r2SCAN predicts that a regular Si-Si bond with added F near the interface of SiO2 on Si(001) (0.2 angstroms inside the SiO$_2$ (amorphous) from interface 2) (remark: one site in one model; shallow levels aren't counted; the passivant doesn't stay bonded at the defect) has a preferred charge state for a Fermi level at the Si valence-band edge of 1 e and a q(E$_F$ = E$_C$), Si of -1 e.